Computed values

compound; symmetry; theory; calculated Eg^dir (with SOC) [eV]
Ba2NO3Pa; No. 71; r2SCAN; 1.82
Na3Sr3Bi2Sb; P-62m; r2SCAN+rVV10; 0.76
BiRbSSe; No. 160; r2SCAN+rVV10; 1.40
HgNpO6Sc; No. 149; r2SCAN; 0.80
NbO8P2Tl; No. 14; r2SCAN; 3.57
Ag2SnGeBr6; R3; r2SCAN+rVV10; 2.43
Ga2I8Pb3; No. 12; r2SCAN+rVV10; 2.01
Mg5Rb2Sb4; No. 63; r2SCAN+rVV10; 1.76
TaFeOsGa; F-43m; r2SCAN; 0.52
Br8Ga2RbTl; No. 148; r2SCAN+rVV10; 3.83
Au2SrTe2; No. 141; r2SCAN+rVV10; 1.29
F6GaPbTl; No. 149; r2SCAN; 4.62